Calculations on Na incorporated on the Ga sublattice (Na(Ga)) in gallium nitride (defect charge +1, electron spin 3/2, point symmetry close to C_3v) with r2SCAN on HSE06 geometries yield a net spin on all the Ga atoms of -0.08 electrons, a net spin on all the N atoms of 3.01 electrons and a net spin on all the Na atoms of 0.06 electrons.